r²SCAN+rVV10 run on Rb3Nd2TbTe6 (C2/m) finished: ⟨V_Bader⟩(Rb) = 29.8 Å³, ⟨V_Bader⟩(Nd) = 21.6 Å³, ⟨V_Bader⟩(Tb) = 18.7 Å³, ⟨V_Bader⟩(Te) = 51.2 Å³
r²SCAN+U run on Sr2FeAlO6 (P4/mmm) finished: ⟨V_Bader⟩(Sr) = 14.7 Å³, ⟨V_Bader⟩(Fe) = 6.4 Å³, ⟨V_Bader⟩(Al) = 3.2 Å³, ⟨V_Bader⟩(O) = 12.0 Å³
r²SCAN run on Hf2CuAl3 (R-3m) finished: ⟨V_Bader⟩(Hf) = 16.8 Å³, ⟨V_Bader⟩(Cu) = 19.8 Å³, ⟨V_Bader⟩(Al) = 15.0 Å³
r²SCAN run on Y6PdSe2S3 (C2/m) finished: ⟨V_Bader⟩(Y) = 15.6 Å³, ⟨V_Bader⟩(Pd) = 32.9 Å³, ⟨V_Bader⟩(Se) = 30.9 Å³, ⟨V_Bader⟩(S) = 27.7 Å³
r²SCAN run on Zr3Co (Pnma) finished: ⟨V_Bader⟩(Zr) = 19.7 Å³, ⟨V_Bader⟩(Co) = 21.6 Å³
r²SCAN+rVV10 run on BaAsN (P-6m2) finished: ⟨V_Bader⟩(Ba) = 28.0 Å³, ⟨V_Bader⟩(As) = 37.2 Å³, ⟨V_Bader⟩(N) = 12.8 Å³
r²SCAN+U run on LiMn3(PO4)3 (C2/c) finished: ⟨V_Bader⟩(Li) = 3.7 Å³, ⟨V_Bader⟩(Mn) = 8.9 Å³, ⟨V_Bader⟩(P) = 2.7 Å³, ⟨V_Bader⟩(O) = 14.3 Å³
r²SCAN+U run on CeUVO6 (P-31c) finished: ⟨V_Bader⟩(Ce) = 18.6 Å³, ⟨V_Bader⟩(U) = 14.3 Å³, ⟨V_Bader⟩(V) = 7.9 Å³, ⟨V_Bader⟩(O) = 14.7 Å³
r²SCAN+rVV10 run on Na2PaSnSe4 (P2/m) finished: ⟨V_Bader⟩(Na) = 9.8 Å³, ⟨V_Bader⟩(Pa) = 21.6 Å³, ⟨V_Bader⟩(Sn) = 23.1 Å³, ⟨V_Bader⟩(Se) = 36.7 Å³
r²SCAN run on Sr3Rh7Cu2 (R-3m) finished: ⟨V_Bader⟩(Sr) = 16.7 Å³, ⟨V_Bader⟩(Rh) = 19.6 Å³, ⟨V_Bader⟩(Cu) = 13.3 Å³
r²SCAN run on Ni2Pt (Pm) finished: ⟨V_Bader⟩(Ni) = 10.3 Å³, ⟨V_Bader⟩(Pt) = 16.3 Å³
r²SCAN+rVV10 run on Cs3YSc2Se6 (C2/m) finished: ⟨V_Bader⟩(Cs) = 35.3 Å³, ⟨V_Bader⟩(Y) = 15.2 Å³, ⟨V_Bader⟩(Sc) = 11.1 Å³, ⟨V_Bader⟩(Se) = 35.7 Å³
r²SCAN+rVV10 run on Y4GeSbSe2 (P2/m) finished: ⟨V_Bader⟩(Y) = 16.3 Å³, ⟨V_Bader⟩(Ge) = 35.0 Å³, ⟨V_Bader⟩(Sb) = 39.0 Å³, ⟨V_Bader⟩(Se) = 33.4 Å³
r²SCAN run on ZrAgIn (P63/mmc) finished: ⟨V_Bader⟩(Zr) = 17.2 Å³, ⟨V_Bader⟩(Ag) = 21.8 Å³, ⟨V_Bader⟩(In) = 22.3 Å³
r²SCAN+rVV10 run on Li4TlBr5 (P3m1) finished: ⟨V_Bader⟩(Li) = 3.9 Å³, ⟨V_Bader⟩(Tl) = 36.7 Å³, ⟨V_Bader⟩(Br) = 44.5 Å³
r²SCAN run on Ni3IrGe2 (Pmc21) finished: ⟨V_Bader⟩(Ni) = 11.0 Å³, ⟨V_Bader⟩(Ir) = 16.9 Å³, ⟨V_Bader⟩(Ge) = 12.2 Å³
r²SCAN run on YIr3Si7 (R-3c) finished: ⟨V_Bader⟩(Y) = 13.5 Å³, ⟨V_Bader⟩(Ir) = 22.0 Å³, ⟨V_Bader⟩(Si) = 12.5 Å³
r²SCAN run on MgCdS2 (R3m) finished: ⟨V_Bader⟩(Mg) = 6.5 Å³, ⟨V_Bader⟩(Cd) = 20.4 Å³, ⟨V_Bader⟩(S) = 34.6 Å³
r²SCAN run on BaPtSn2Ge (I4mm) finished: ⟨V_Bader⟩(Ba) = 26.2 Å³, ⟨V_Bader⟩(Pt) = 27.2 Å³, ⟨V_Bader⟩(Sn) = 24.4 Å³, ⟨V_Bader⟩(Ge) = 23.7 Å³
r²SCAN run on HfZr6Rh2 (C2/m) finished: ⟨V_Bader⟩(Hf) = 18.1 Å³, ⟨V_Bader⟩(Zr) = 19.1 Å³, ⟨V_Bader⟩(Rh) = 25.3 Å³
r²SCAN run on Zr2AuGa2 (C2/m) finished: ⟨V_Bader⟩(Zr) = 16.1 Å³, ⟨V_Bader⟩(Au) = 23.9 Å³, ⟨V_Bader⟩(Ga) = 18.8 Å³
r²SCAN run on Sm2O3 (Ia-3) finished: ⟨V_Bader⟩(Sm) = 16.3 Å³, ⟨V_Bader⟩(O) = 16.3 Å³
r²SCAN+U run on LiGaUBr6 (P-31c) finished: ⟨V_Bader⟩(Li) = 4.0 Å³, ⟨V_Bader⟩(Ga) = 24.8 Å³, ⟨V_Bader⟩(U) = 20.2 Å³, ⟨V_Bader⟩(Br) = 40.4 Å³
r²SCAN run on Ca6MgIn5 (Cmmm) finished: ⟨V_Bader⟩(Ca) = 15.9 Å³, ⟨V_Bader⟩(Mg) = 27.4 Å³, ⟨V_Bader⟩(In) = 43.9 Å³